With rev-vdW-DF2, we obtain for Ti(NH2)Cp2 adsorbed on N/Ti-terminated TiN(100) a d$_{min}$(Ti–N), adsorbate Ti to surface N of 2.02 Å, a shortest bond between an Ti atom of the adsorbate and an Ti atom of the surface of 2.85 Å, a d$_{min}$(C–Ti), adsorbate C to surface Ti of 2.42 Å, a d$_{min}$(N–Ti), adsorbate N to surface Ti of 2.15 Å, a largest C-C bond length inside the adsorbate of 1.47 Å and a d$_{max}$(Ti-C) within the adsorbate of 2.43 Å.